Calculated properties

compound  symmetry  theory  remark  static k value
K2NiF4-type Rb2ZnF4  I4/mmm  GGA-PBEsol  -  7.6
BeCdSSe  R3m, #160  GGA-PBEsol  doubtful  10.6